[HSE06] Al₇BN₈ (No. 8), Ca_B, alloy with ordered site occupancies: Ca–N nearest-neighbour bond length for charge +1 = 2.21 angstrom, Ca displacement from the ideal lattice site, charge state +1 = 0.17 angstrom, Ca–N nearest-neighbour bond length for charge 0 = 2.22 angstrom, Ca displacement from the ideal lattice site, charge state 0 = 0.14 angstrom, Ca–N nearest-neighbour bond length for charge -1 = 2.24 angstrom, Ca displacement from the ideal lattice site, charge state -1 = 0.18 angstrom